Calculated properties

5-layer stack of H-MoTe2 in AbA BcB CaC BcB AbA stacking, bottom-up stacking notation, uppercase anions by rev-vdW-DF2 (remark: not checked against measurements; sensitive to the choice of valence shells) → vdW gap d_vdW between layers 1 and 2 from the bottom (atomic plane to atomic plane) 3.439 Å, vdW gap d_vdW between layers 2 and 3 from the bottom (atomic plane to atomic plane) 3.443 Å, vdW gap d_vdW between layers 3 and 4 from the bottom (atomic plane to atomic plane) 3.443 Å, vdW gap d_vdW between layers 4 and 5 from the bottom (atomic plane to atomic plane) 3.439 Å